compound  system  functional  result
hydroxylated bixbyite In2O3(111) (3.4 bridging OH nm⁻²)  reaction O-H* + GaMe3 → O-GaMe2* + CH4 (first ligand exchange), periodic surface cell, 1.78 nm²  r2SCAN+rVV10  Ga-O bond length of the newly formed bond in the product 1.99 Å
(101)-oriented alpha-cristobalite SiO2 with a silanol number of 4.9 OH/nm2 (all single silanols)  reaction O-GaMe2* + glycol → O-GaMe(OCH2CH2OH)* + CH4 (co-reactant's ligand exchange; following O-H* + GaMe3 → O-GaMe2* + CH4; the grafted Ga is bonded to one O and one OH of the surface), slab area 1.63 nm² per cell  r2SCAN+rVV10  length of the newly formed Ga–O bond in the product 1.83 Å; length of the newly formed H–O bond in the product 0.97 Å